Computed values

## ordered InP0.25As0.75 (space group Pmm2)
PET-OMAD-S (machine-learned potential) results
atomic volume: 28 Å³/atom